Q: What does PBE give for neutral antisite Ni on the Hf sublattice (Ni_{Hf}) in SrHfNi2Sb2 in R3m (24-atom supercell, referenced to the pure elements) (remark: doubtful: it includes the strain energy of another functional's geometry)?
A: The formation enthalpy is 2.68 eV.

Task: estimate the PET-OMat-S (machine-learned potential) result for a neutral Ti vacancy (site 3 of 4) in Hf3TaTi4Si8 in Pm (32-atom cell, from the pure elements).
Answer: formation enthalpy 3.19 eV